LaScIn6 [P4/mmm], +3.6% biaxial strain in the (001) plane / PBEsol / relative change in the (001) interplanar spacing -2.761 %
rhombohedral LaY₂ScO₆ [R3], +1% [112̄0] uniaxial strain / PBE / strain energy 0.776 meV atom⁻¹ / σ (uniaxial, tension positive) 1.799 GPa
tin monoxide, sheet, both in-plane lattice constants changed by -0.8% / PBEsol / mean NN distance 2.133 Å / distance between the outermost atomic planes 2.691 Å / minimum distance from Sn to its nearest neighbors 2.133 Å
Co2Pd [Immm], +3% biaxial strain in the (001) plane / PW91 / electronic DOS in a window of about ±0.2 eV centered on the Fermi energy 1.171 states/eV per atom / ⟨vF⟩ 2.819 10⁵ m/s / spin polarisation in the vicinity of the Fermi level -76.60 % / largest atomic spin magnetic moment 1.831 μB
GeSc₂SeTe₃, sheet, both in-plane lattice constants changed by +1% / rev-vdW-DF2 / mean NN distance 2.794 Å / distance between the outermost atomic planes 10.89 Å / minimum distance from Te to its nearest neighbors 2.789 Å / first-shell Te bond distance (max.) 3.036 Å
corundum vanadium sesquioxide [R3̄c] / PBEsol (remark: not the ground state) / electronic DOS in a window of about ±0.2 eV centered on the Fermi energy 0.882 states/eV per atom / largest atomic spin magnetic moment 1.093 μB; vs measured: ordered moment = 1.2 μB (for V)
WMoS2Se2, sheet / revTPSS / theoretical smallest valence-to-conduction band gap at the same k-point 1.503 eV
cubic lithium tetrafluoroborate [P4̄3m] / HSE06@PBE / theoretical band gap Eg 10.91 eV
monoclinic Ag₂Cu₃AuSn₂ [Pm], +1% biaxial strain parallel to (001), zero out-of-plane strain / revPBE / electronic DOS in a window of about ±0.2 eV centered on the Fermi energy 0.272 states/eV per atom
trigonal Ge₂Si₃C₅ [P3m1], (0001)-plane biaxial strain: +1.5% / PET-OMat-S (machine-learned potential) / strain energy 7.899 meV atom⁻¹ / half-trace of the in-plane stress tensor (compression negative) 7.202 GPa
Hf₃S₅Se, sheet, both in-plane lattice constants changed by +1.5% / r²SCAN / lowest ω_opt(Γ) (< 0 if imaginary) 55.29 cm⁻¹
orthorhombic Na₅LiS₆ [Amm2] / r²SCAN / E_f -1.01 eV per atom